First-principles data

Within r2SCAN, Os3Sb2As4 in P21/c (no spin) is found to have a volumetric mass density of 11.06 g/cm³ and a crystal binding energy relative to isolated atoms of 4.72 eV atom⁻¹.
Pr2Si in R-3m, rhombohedral was studied in r2SCAN (remark: 4f moments left out), where its magnetization M equals 0.52 Bohr magnetons per atom.
TiAg2Cl6 in R-3, rhombohedral was studied in r²SCAN+rVV10, where its magnetization M equals 0.00 Bohr magnetons per atom.
Within r²SCAN+U+rVV10, V2Rb2HCl5 in Amm2, orthorhombic is found to have a volumetric mass density of 3.10 g/cm³.
Ir7Ta in Fm-3m, cubic was studied in r2SCAN, where its magnetization M equals 0.00 Bohr magnetons per atom.
neptunium tetrafluoride in Pm-3m, cubic was studied in r2SCAN, where its theoretical energy gap equals 1.48 eV.
Within r²SCAN+rVV10, Mo2WRbS3 in Pm, monoclinic is found to have a ΔHf of -0.87 eV atom⁻¹.
NbSm6Na9O16 in P2, monoclinic was studied in HSE06, where its ΔHf equals -2.62 eV atom⁻¹.
Within r²SCAN+D4, (C2H6O)2(Cl2) in C2/m, monoclinic is found to have a theoretical energy gap of 2.80 eV.
Zn3Li2NaP3 in R3m, rhombohedral (no spin) was studied in r²SCAN+rVV10, where its volumetric mass density equals 3.81 g/cm³ and its crystal binding energy relative to isolated atoms equals 2.74 eV atom⁻¹.
Within HSE06, Hg2ThF6 in Ibam is found to have a theoretical smallest direct gap of 4.10 eV.
Pb2PtO6 in Pnnm was studied in r2SCAN, where its ΔHf equals -0.82 eV atom⁻¹.